First-principles data

Crystal & System & Method & Remark & Result \\
\hline
Cl-terminated Si(111) (one Cl per top-layer Si atom) & C atom (in C2H6In; bonded to 3 H and In; one of 2 alike) of reacted InMe3 (split into C2H6ClIn (with Cl from the slab, with no bond to the surface) and CH3 (on Si)), 0.87 nm⁻² coverage & r2SCAN ΔSCF on r2SCAN+rVV10 geometries & its lab check passed, but had no case like this; other products may be lower & C 1s XPS peak position on a binding-energy scale zeroed at the adsorbate-free surface's vacuum level and calibrated with one measured line 288.80 eV \\
(101) face of alpha-cristobalite SiO$_{2}$ carrying 4.9 hydroxyls per square nanometre as single silanols & C atom (in C9H24HfN3; bonded to 3 H and C; one of 3 alike) of the adsorbed product of the step O-H* + Hf(NEtMe)4 → O-Hf(NEtMe)3* + HNEtMe, 0.61 nm⁻² coverage & PBEsol ΔSCF on r2SCAN+rVV10 geometries & its lab check passed, but had no case like this; the product may have lower forms & C 1s XPS peak position on a binding-energy scale zeroed at the adsorbate-free surface's vacuum level and calibrated with one measured line 289.88 eV \\
amorphous HfO$_{2}$ bearing 6.7 OH groups per square nanometer & C atom (bonded to 2 H and 2 C; one of 2 alike) of intact adsorbed BuOH, 0.84 nm⁻² coverage & HSE06 ΔSCF on r2SCAN+rVV10 geometries & its lab check passed, but had no case like this; one small patch, and a learned potential made the glass & C 1s XPS peak position on a binding-energy scale zeroed at the adsorbate-free surface's vacuum level and calibrated with one measured line 289.66 eV \\
H-covered Ru(0001) (θ = 1 ML, fcc sites) & C atom (in C4HF6; bonded to F and 2 C) of reacted hexafluorobutadiene (turned into C4HF6 (with H from the slab, on Ru)), 0.99 nm⁻² coverage & RPBE ΔSCF on r2SCAN+rVV10 geometries & its lab check passed, but had no case like this; other products may be lower & C 1s binding energy (referenced to the Fermi level, calibrated to one measured line) 286.53 eV \\
bare alpha-Al$_{2}$O$_{3}$ (0001) & C atom (bonded to 3 H and C; 2.5 Å above the adsorbate-free surface's top heavy atom; one of 2 alike) of intact adsorbed AlEt3, 0.73 nm⁻² coverage & PBEsol ΔSCF on r2SCAN+rVV10 geometries & its lab check passed, but had no case like this; at best metastable, as a reacted form is lower & C 1s XPS peak position on a binding-energy scale zeroed at the adsorbate-free surface's vacuum level and calibrated with one measured line 290.16 eV \\